DFT results

compound  space group  case  functional  remark  result
Mo(110) bearing 0.9 terrace F per nm²  -  etch step *MoOF2 + *F → MoOF3(g) (the Mo is an adatom, and takes F from the terrace), 1.12 nm² cell  RPBE//r²SCAN+rVV10  not checked against measurements; a structure isn't fully relaxed  reaction energy (to the adsorbed products, before desorption) 0.29 eV; reaction energy (to the adsorbed product in its lowest form found) 0.07 eV
amorphous form of Ga₂O₃  -  Ga atom (bonded to 5 O; 3.09 Å from the defect) at interstitial H (charge -1; as H on metal; nearest metals Ga at 1.6 Å, Ga at 2.3 Å, Ga at 2.6 Å, Ga at 2.7 Å and Ga at 3.1 Å)  LAK on r²SCAN geometries  such values missed their lab check; a learned potential made the glass; usually not the lowest form at this charge; includes a lasting rearrangement of the glass  quadrupole coupling C_Q of ⁷¹Ga 14.1 MHz
Σ9 [11̄0] ATGB with (111) and (1̄1̄5) boundary planes in Rh (fcc)  -  -  r²SCAN  -  radius of the largest interstitial hole, to the nearest nucleus 2.02 Å
zinc-blende SiGe  F4̄3m  interstitial C atom (Cᵢ), an ordered alloy, net spin 0 μB at charge 0 and 1 μB at charge -1  HSE06  such energies were too low in their lab check  vertical emission energy if radiative (electron capture at charge 0) 0.17 eV; vertical photoionization energy (electron release from charge -1) 0.39 eV; vertical emission energy if radiative (hole capture at charge -1) 0.70 eV; vertical photoionization energy (hole release from charge 0) 0.92 eV
gas-phase dissociative electron attachment e⁻ + SiHMe2Cl → SiMe2Cl + H⁻  -  -  ωB97M-V//ωB97X-D3(BJ)  not checked against measurements  thermochemical threshold energy at 0 K 3.25 eV
monoclinic ZrO2  P21/c  interstitial F next to interstitial H, charge 0, C1 symmetry, local vibrational mode: the highest of 2, mainly a stretch of O-H  r²SCAN  the structure may be metastable in r2SCAN  isotope shift of the harmonic wavenumber (D in place of the defect's H) -982.8 cm-1; harmonic H/D wavenumber ratio (D in place of the defect's H) 1.375; isotope shift of the harmonic wavenumber (¹⁸O in place of ¹⁶O at an O 0.97 Å from the defect's H) -11.2 cm-1
gaseous SiCl2(OMe)  -  name: dichloro(methoxo)silicon  ωB97X-D3(BJ)  -  highest Hirshfeld spin population on one Cl atom 0.12; Hirshfeld spin population on the methoxo ligand 0.10
diamond cubic Si  Fd-3m  Ru on Si's site, with the pure elements as reservoirs  r²SCAN with HSE06 band edges  not checked against measurements  formation energy with Fermi level in mid gap 0.94 eV; most stable charge with Fermi level in mid gap 0.00 e
low-density amorphous InGaZnO₄ (5.53 g/cm³)  -  O atom (bonded to 2 In, 1 Ga and 1 Zn at 1.87 to 2.41 Å), defect-free, quenched sample 4  r²SCAN  such values missed their lab check; a learned potential made the glass  quadrupole coupling C_Q of ¹⁷O -2.35 MHz; field-gradient asymmetry η 0.41
the gas-phase reaction TaF5(AsH3) → TaF5 + AsH3  -  -  a collision-limit estimate on CCSD(T)//PBE0-D3(BJ)  not checked against measurements  log10 of an upper bound on the high-pressure rate constant in s⁻¹ (200 °C) 12.6
cubic Y2O3  Ia-3  interstitial Al, in the lowest form on its migration path  r²SCAN  not checked against measurements  lowest principal value of the elastic dipole (positive if it expands the crystal) (charge +3, Fermi level at the valence band top) 13.5 eV; middle principal value of the elastic dipole (positive if it expands the crystal) (charge +3, Fermi level at the valence band top) 14.8 eV; highest principal value of the elastic dipole (positive if it expands the crystal) (charge +3, Fermi level at the valence band top) 17.8 eV
the reaction Cu(Me-amd)* → Cu(CH3NC(CH3)NCH2)* + H* on Cu(111)  -  Me-amd: N,N'-dimethylacetamidinate  RPBE//rev-vdW-DF2  -  activation barrier from the adsorbed reactant 1.03 eV; energy of the transition state relative to the gas-phase reactant -0.44 eV
pseudomorphic W on clean TaC(100)  -  1 monolayer  r²SCAN+rVV10  -  work function 4.34 eV; shortest distance from the first layer to substrate C 1.98 Å; Bader charge per atom of the first layer 0.14 e; magnitude of the top layer's Hirshfeld spin moment per atom 0.00 μB; top layer's d-band centre relative to the Fermi level 0.13 eV
α-Al₂O₃  R3̄c  N–vacancy complex (NO–VAl), charge -3, spin 1/2, about C1 symmetry, nucleus: Al with 6 O at 1.91 to 1.92 Å, part of the defect, 3.71 Å from the atom with the most spin  DD-PBE0 on HSE06 geometries  -  quadrupole coupling eQVzz/h of ²⁷Al 3.91 MHz; net spin on the atom (in its Voronoi cell) 0.000 electrons
H-terminated Si(001)-(2×1) with a nearby top-layer C atom (one atom, nearest equivalent site not bonded to the reaction site)  -  reaction H* + H* → H2(g) (recombinative desorption) at neighbouring atoms of two dimers in one row (Si-H and Si-H), 2.36 nm² cell  RPBE//r²SCAN+rVV10  r2SCAN+rVV10 missed its lab check on barriers  activation barrier 2.14 eV; reverse barrier (from the adsorbed products) 0.05 eV; overall barrier (largest rise from any state to a later one, desorption included) 2.14 eV
titanium nitride TiN  Fm3̄m  interstitial Mn atom (Mnᵢ)  r²SCAN  not checked against measurements  solution energy (against bulk Mn) 7.26 eV
W  Im3̄m  freestanding 4.04 nm (110) film, 18 atomic layers, 300 K, current along [001]  RPBE on rescaled r²SCAN geometries  not checked against measurements  ballistic conductance per width 49.3 G₀/nm; ballistic conductance per cross-sectional area 0.938 ×10¹⁵ S/m²; ratio to the bulk's ballistic conductance per area 1.04; ratio to the bulk's conductivity (at the same constant relaxation time) 0.944
alpha-quartz SiO₂  -  C–C complex (CO–CSi), charge 0, C1 symmetry  r²SCAN  -  bond length C-C (at the defect) 1.361 Å; mean distance from C to 2 O neighbours (for the defect's C nearest to O) 1.333 Å; net spin moment 0 μB
gaseous TiF4(PMe3)  -  -  PBE0-D3(BJ)  -  Ti-F distance (centre to ligand) 1.770 Å; Ti-P distance (centre to ligand) 2.698 Å; intrinsic atomic orbital charge on the central Ti 1.69 e; Bader charge on the central Ti 2.45 e
amorphous MoO₃ with 4.1 OH/nm² (model of the native oxide on Mo)  -  reaction O-H* + HfCpCl3 → O-Hf(C5H5)Cl2* + HCl (HfCpCl3 = trichloro(cyclopentadienyl)hafnium), 1.46 nm² cell, gas at 10 Pa  transition-state theory on r²SCAN+rVV10  this method missed its lab check on sticking probabilities; one patch of a glass that a learned potential made  Arrhenius activation energy of the reaction from the adsorbed state (250 °C) 0.52 eV; log10 of the prefactor of the reaction from the adsorbed state in s⁻¹ (250 °C) 12.4; log10 of the rate constant of the reaction from the adsorbed state in s⁻¹ (250 °C) 7.3; log10 of the reverse rate constant in s⁻¹ (250 °C) 12.1; log10 of the reaction probability per collision (250 °C) -2.5
gas-phase reaction TeCl → Te + Cl  -  -  a collision-limit estimate on r²SCAN-D4//PBE0-D3(BJ)  not checked against measurements; spin-orbit coupling is treated only roughly  log10 of an upper bound on the high-pressure rate constant in s⁻¹ (200 °C) -14.8; log10 of an upper bound on the high-pressure rate constant in s⁻¹ (300 °C) -9.7; log10 of an upper bound on the high-pressure rate constant in s⁻¹ (400 °C) -6.0
ScI₂(OH)(g) dissociating to ScI₂(g) and OH(g)  -  -  ωB97M-V//ωB97X-D3(BJ)  not checked against measurements; unsure, as CCSD(T) disagrees  bond dissociation energy at 0 K 5.30 eV
polar orthorhombic (Pca21) ZrO2 with Y on 6.25% of the cation sites, Gd on 6.25% of the cation sites and compensating vacancies on 3.12% of the O sites  -  stress-free, one quasi-random Zr28Y2Gd2O62 cell, single domain, axis 1 the long one and 3 along the polarization as counted from fluorite  r²SCAN  not checked against measurements; a more distorted form of the stress-free polar phase is lower  piezoelectric constant e33 -0.83 C/m²; piezoelectric constant e31 -0.52 C/m²; piezoelectric constant e32 -1.15 C/m²; piezoelectric constant e15 -0.02 C/m²; piezoelectric constant e24 0.79 C/m²
Si₃Ge:B (P-4m2, 4.17% of Si sites, [B] = 1.5×10²¹ cm⁻³)  -  ordered alloy, periodic array of neutral dopants, site beside 4 Si, at the undoped r2SCAN lattice, site symmetry -42m, no spin-orbit coupling  LAK on r²SCAN geometries  not checked against measurements; another form is close in energy, and other methods may prefer it  energy of the conduction valley at 0.33 of the way from Γ to Z relative to the band edge (undoped host) 0.156 eV; change on doping in the energy of the conduction valley at 0.33 of the way from Γ to Z relative to the band edge 0.073 eV
substrate-free TiO₂ film (tetragonal rutile, P42/mnm) with (101) orientation and 6 layers of cations  -  2×1 cell, with 3 H2O taken up on each face per 50 Å² cell  PBEsol on r²SCAN+rVV10 geometries  the same calculation in r2SCAN+rVV10 missed its lab check  surface energy (mean of both faces, relative to the crystal and free H2O at 0 K) -0.12 J/m²; energy change from the bare film (per H2O taken up, negative if favorable) -1.297 eV
cleavage of hydrogen from surface-bound CH₃C(CH)CH₃, with CH₃C(C)CH₃ and H both staying adsorbed, on Al₃Ti(110) terminated by aluminum  -  -  optB88-vdW//rev-vdW-DF2  the same calculation in rev-vdW-DF2 missed its lab check  activation barrier from the adsorbed reactant 0.50 eV
amorphous form of In₂O₃  -  72 In atoms, defect-free, quenched sample 3  HSE06 on r²SCAN geometries  such values missed their lab check, which had only other elements; a learned potential made the glass  mean size of the quadrupole coupling C_Q of ¹¹⁵In (over all) 208 MHz; mean size of the quadrupole coupling C_Q of ¹¹⁵In (over the 3 bonded to 4 O) 246 MHz; mean size of the quadrupole coupling C_Q of ¹¹⁵In (over the 33 bonded to 5 O) 207 MHz; mean size of the quadrupole coupling C_Q of ¹¹⁵In (over the 36 bonded to 6 O) 206 MHz
Ta single atom + V_Te(top) + V_Te(bottom), same column, in free-standing 1H-MoTe₂ monolayer  -  where it lands, in a periodic sheet of 61 atoms  HSE06+rVV10 on r²SCAN+rVV10 geometries  -  highest filled level relative to the vacuum (on the atom's side) -4.96 eV; lowest empty level relative to the vacuum (on the atom's side) -3.84 eV
amorphous In-Ga oxide (In:Ga = 3:1)  -  In atom (bonded to 5 O; to 6 O without the defect; 2.40 Å from the defect) at interstitial H (charge +1; as a hydroxyl; nearest metals In at 2.4 Å, Ga at 2.7 Å, In at 2.7 Å, In at 2.8 Å and In at 2.9 Å)  LAK on r²SCAN geometries  such values missed their lab check, which had only other elements; a learned potential made the glass  quadrupole coupling C_Q of ¹¹⁵In -169 MHz
single gas-phase pair of neutral Cr and Lu atoms  -  lowest electronic state found, head-on collision, by centre-of-mass energy  scalar-relativistic Hartree-Fock  not checked against measurements  distance of closest approach (at 1000 eV) 0.621 Å; distance of closest approach (at 3000 eV) 0.4475 Å
the aqueous conversion of [Pb(H2O)6]²⁺ (distorted pentagonal pyramidal, singlet) to [Pb(H2O)5]²⁺ (square pyramidal, singlet)  -  balanced by liquid water  PBE0-D3(BJ)/SMD//B3LYP-D4 with no outer waters  not checked against measurements  standard Gibbs energy change at 25 °C -6.3 kJ/mol
the gas-phase dissociative electron attachment e⁻ + BMe(PH3) → B(PH3) + CH3⁻  -  -  r²SCAN-D4//ωB97X-D3(BJ)  not checked against measurements; a ground state's spin is unsure  thermochemical threshold energy at 0 K 3.94 eV